Calculated properties

According to harmonic transition-state theory on optB88-vdW//rev-vdW-DF2, Ir(acac)(CO)2(a) → Ir(acac)(CO)(a) + CO(a) over Ir(111) carrying a preadsorbed Al layer of 11.2 per nm² (1.61 nm² cell, acac: acetylacetonate) (remark: the same calculation in rev-vdW-DF2 missed its lab check on clean surfaces' barriers; the surface itself rearranges; the search may have missed a lower arrangement of the layer; a lower path, on which other bonds change too, may exist; DFT didn't follow the whole path; may be too fast, as any rise to the separated fragments isn't counted) has a log₁₀ of the surface reaction probability per collision from the gas phase at 300 °C of 0.0.
According to ωB97M-V//r²SCAN+rVV10 with a CCSD(T) cluster correction, the reaction O-H* + O-PCl2* → (O)2PCl* + HCl (later ligand exchange; following O-H* + PCl3 → O-PCl2* + HCl; the grafted P is bonded to one O of the surface) on amorphous SiO2 with 4.1 OH per nm² (1.45 nm² cell) (remark: r2SCAN+rVV10 missed its lab check on barriers; one patch of a glass that a learned potential made) has an activation energy barrier (Ea) of 1.48 eV and a ΔE‡_rev (adsorbed products) of 1.58 eV.
At the HSE06 on r²SCAN geometries level, a Zn atom (bonded to 4 O; 3.51 Å from the defect) at interstitial H (charge -1; as H on metal; nearest metals Ga at 1.5 Å, Ga at 3.3 Å, Zn at 3.3 Å, Ga at 3.3 Å and Ga at 3.4 Å) in amorphous Ga-Zn-O with Ga:Zn = 2:1 (remark: such values missed their lab check; a learned potential made the glass; usually not the lowest form at this charge; includes a lasting rearrangement of the glass) shows a ⁶⁷Zn quadrupolar coupling constant C_Q of 30.9 MHz.
At the G0W0@ωB97X-D3(BJ)//ωB97X-D3(BJ) level, gaseous ReO3Br (name: bromotrioxorhenium) (remark: not checked against measurements) shows a binding energy of occupied level 7, counted from the highest, with levels of like energy grouped of 16.2 eV, a binding energy of occupied level 8, counted from the highest, with levels of like energy grouped of 25.6 eV and a binding energy of occupied level 9, counted from the highest, with levels of like energy grouped of 29.8 eV.
At the LAK on r²SCAN geometries level, an In atom (bonded to 6 O; 3.50 Å from the defect) at an O vacancy holding one H (charge +1; as H on metal; the missing O was bonded to 3 In and 1 Ga; nearest metals Ga at 1.9 Å, In at 2.2 Å, In at 2.3 Å, In at 2.7 Å and Zn at 3.0 Å) in amorphous oxide with a metal composition of In:Ga:Zn = 3:1:2 (remark: such values missed their lab check, which had only other elements; a learned potential made the glass) shows a C_Q(¹¹⁵In) of 189 MHz.
According to TASK, interstitial H near the interface of SiO2 on relaxed Si0.5Ge0.5(001) (0.3 Å inside the Si0.5Ge0.5 from interface no. 1, bonded to 2 Si for the +1 charge state, to 1 Si for the -1 charge state) (remark: one site in one model; the same calculation in HSE06 missed its lab check) has an ε(+1/-1) − E_VBM, Si0.5Ge0.5 of 0.37 eV.
According to r²SCAN+rVV10, an O atom (bonded to C) of intact adsorbed Co(CO)3(NO) on bare Ru(0001) (coverage 0.99 per nm²) (remark: partly dissociated, with a bond stretched by over 18%) has an internuclear distance of the oxygen-carbon bond of 1.14 angstrom and a vertical position with respect to the top non-H surface atom prior to adsorption of 5.0 angstrom.
At the r²SCAN+rVV10 level, a vacuum-separated HfO2 (100) slab containing 6 cation planes and constructed from the non-centrosymmetric orthorhombic structure (space group Pca2_1) (polar axis c, 1×2 cell, bare, 1 La for Hf and 1 F for O per 51 Å² cell, dopants in the outermost cation layer) (remark: not checked against measurements; the doped film is only metastable) shows a minimum La–F distance of 2.52 angstrom and an average change in bond vectors far from the dopants of 0.01 angstrom.